First-principles data

When PtPd3Te4Se4 (Cm) is calculated with LDA (remark: doubtful: it includes the strain energy of another functional's geometry), the energy of mixing ΔE_mix (reference states: PtPd3Te8 and PtPd3Se8, both in space group C2/m) is -2.396 meV/atom.

We ran OFR2 on PtPd3Te5Se3 (P1) (remark: doubtful: it includes the strain energy of another functional's geometry) and found that its energy of mixing ΔE_mix (reference states: PtPd3Te8 and PtPd3Se8, both in space group C2/m) is 5.776 meV/atom.